DFT results

formula  space group  case  experiment  theory  remark  theoretical minimum direct band gap [eV]
chalcopyrite copper gallium diselenide  -  -  band gap 1.63 eV (chalcopyrite, 298 K)  LDA (VWN)  doubtful: the gap is so narrow that the bands may be crossed or inverted  0.035
O6 Pb2 Sn1 Ti1  Fm-3m  +2% uniaxial strain along [110]  -  GGA-PBE  -  2.443
Al1 Ga2 In1 O6  Cm  +1% biaxial strain in the (010) plane  -  revPBE+D3(BJ)  -  2.119
Ge1 Se1 Te5 V3  Fmm2  +4.5% shear strain between [010] and [001]  -  PBE0  -  1.470
SnGeSi4  Imm2  -  -  HSE  -  0.943
KNa2Cl3  Immm  +3% uniaxial strain along [100], other dimensions held  -  GGA-PBEsol  -  4.813
Ge2 Hf1 O8 Zr1  Cm  on the lattice of HfZrTi2O8  -  GGA-PBEsol  -  2.932
yttrium chloride (YCl3)  P6_3/m  at 1 GPa  -  r²SCAN  -  4.597